DFT results

formula & space group & functional & states at the Fermi level per eV per atom of its element (Ba 5d) & states at the Fermi level per eV per atom of its element (Cu 3d) & states at the Fermi level per eV per atom of its element (Ru 4d) & states at the Fermi level per eV per atom of its element (O 2p) \\
\hline
Ba2CuRuO6 & No. 139 & r2SCAN+U & 0.096 & 0.036 & 1.87 & 0.47 \\